DFT results

crystal & symmetry & case & functional & remark & result \\
\hline
baddeleyite-type HfO$_2$ & - & Sn–Sn defect pair (Sn$_{\mathrm{Hf}}$–Sn$_{\mathrm{Hf}}$), charge -2, atom: Sn with 6 O at 1.98 to 2.14 Å, part of the defect & r2SCAN ΔSCF & such values missed their lab check, which had only other elements & Sn 3d core-level shift with respect to Sn_Hf in the 0 charge state -0.66 eV; initial-state term of ΔE$_B$(Sn 3d) (reference: Sn on the Hf site, defect charge 0) -0.47 eV; final-state contribution to the Sn 3d core-level shift relative to Sn on the Hf site in charge state 0 -0.19 eV \\
zincblende InP & No. 216 & P–Sn defect pair (P$_{\mathrm{In}}$–Sn$_{\mathrm{In}}$), charge +1, atom: Sn with 4 P at 2.49 to 2.54 Å, part of the defect & r2SCAN ΔSCF & such values missed their lab check, which had only other elements; one k-point can split like atoms by about 0.3 eV & Sn 3d core-level shift with respect to Sn_In in the +1 charge state -0.27 eV; initial-state term of ΔE$_B$(Sn 3d) (reference: Sn on the In site, defect charge +1) -0.28 eV; final-state contribution to the Sn 3d core-level shift relative to Sn on the In site in charge state +1 0.01 eV \\
beta-Ga$_2$O$_3$ & - & Mg–Sn defect pair (Mg$_{\mathrm{Ga}}$–Sn$_{\mathrm{Ga}}$), charge 0, on the Ga site with 6 O at 1.94 to 2.07 Å, atom: Sn with 6 O at 1.99 to 2.12 Å, part of the defect & HSE06 ΔSCF on r2SCAN geometries & such values missed their lab check, which had only other elements & Sn 3d core-level shift with respect to Sn_Ga in the +1 charge state -0.47 eV \\